DFT results

Formula; Symmetry; System; Theory; Remark; Relative energy of the site with local cubic stacking 0.4 Å from the fault midplane on the cation-face side [eV]; E_site (cubic stacking, 3.1 Å from the fault midplane toward the anion face) [eV]; E_seg (hexagonal stacking, 4.0 Å from the fault midplane toward the cation face) [eV]; E_seg (hexagonal stacking, 11.1 Å from the fault midplane toward the cation face) [eV]
CdSe (cadmium selenide); P6_3mc; Sc solute atom at an Cd lattice site near the I2 SF on (0001), charge +1, relative to its site in the bulk on the polar fault's lower-energy side; r²SCAN (VASP); "not checked against measurements; uncertain by about 0.01 eV from the potential step across the fault"; 0.053; 0.021; 0.060; 0.051